First-principles data

HSE06 gives RbMg$_4$Sb$_3$ (P4/mmm) (at 2 GPa) a theoretical band gap of 1.14 eV.
PET-OMAD-S (machine-learned potential) gives Sc$_2$InAlN$_4$ (R$\bar{3}$m) (+0.75% biaxial strain in the (0001) plane) a mean atomic volume of 10.9 Å³ per atom.
HSE06 predicts that Ba2SrRuO6 (R-3) (remark: not the ground state) has a maximum spin magnetic moment on a single atom of 1.209 μB.
optB88-vdW predicts that Cs$_2$Rb$_2$OBr$_2$ (I4/mmm) has a c$_{44}$ of 3.06 GPa and a VRH Poisson's ratio of 0.331.
PET-MAD-S 1.6 (machine-learned potential) predicts that In5GaAsPSb4 (Cm) (+1% uniaxial strain along [100], other dimensions held) has a ΔE vs. the undeformed cell of 0.696 meV atom⁻¹ and a uniaxial stress (+ tensile, − compressive) of 0.714 GPa.
GGA-PBEsol predicts that TiSi$_3$C$_4$ (P3m1) has a θ$_D$ from the mean sound velocity of 774.0 K.
AM05 predicts that AuSi (Immm) (remark: without LO-TO splitting) has a highest phonon wavenumber at q = 0 (without LO–TO splitting) of 425 cm-1.
GGA-PBEsol gives CoCN$_2$ (P6$_3$/mmc) (-2% biaxial strain in the (0001) plane) a DOS near E$_F$ (about ±0.2 eV) of 0.354 states/eV per atom, a ΔE vs. the undeformed cell of 5.067 meV atom⁻¹ and a mean in-plane stress σ$_∥$ (positive = tensile) of -4.862 GPa.
r²SCAN gives Ba$_2$Y$_2$Ag$_2$S$_2$TeSe$_3$ (Cm) a mean atomic volume of 26.9 Å³ per atom.
GGA-PBEsol predicts that Ga$_3$NPSb (P3m1) (at 8 GPa) has a lowest Γ-point phonon frequency excluding acoustic modes (imaginary reported as negative) of 28.80 cm-1.
HSE06 gives FeScF6 (R-3) (on the lattice of FeAuF6) a lowest Γ-point phonon frequency excluding acoustic modes (imaginary reported as negative) of 69.02 cm-1.
PBE0 gives YLu$_3$S$_8$ (P1) a theoretical band gap of 3.48 eV.